| Formula | Space group | Method | NV (300 K) [cm^-3] | Energy offset ΔE to the next same-spin valence band [eV] | Energy spacing ΔE between the α- and β-spin valence-band tops [eV] |
|---|---|---|---|---|---|
| C28H30N4NiO8 | P-1 | r2SCAN+rVV10 | 7.2e+20 | 0.50 | 0.49 |